DFT results

When the initially clean α-Al₂O₃(0001) surface after adsorption of 7.3 HF molecules per nm² (surface unit cell of 1.37 nm²) is calculated with HSE06//r2SCAN+rVV10 (remark: a rebuilt layer, which a real surface needn't reach), the conduction band edge of the slab's upper half on the absolute (vacuum) scale is -1.31 eV.